DFT results

crystal, space group, case, method, result
LiAlS2, I-42d, -, HSE, formation energy -1.4 eV/atom
Ti5Cu3, Im-3m, -, GGA-PBEsol, volume 14 Å³/atom
HgInAsSe, #160, -, PET-OMAD-S (machine-learned potential), elastic constant C44 17.56 GPa; Poisson's ratio (Hill average) 0.329; longitudinal speed of sound in a polycrystal 3.378 km/s; transverse speed of sound in a polycrystal 1.706 km/s; elastic Debye temperature 186.3 K
Sr2AuO2Cl, #166, at the lattice parameters of Sr2AuO2Br, r2SCAN50, computed smallest direct gap 6.931 eV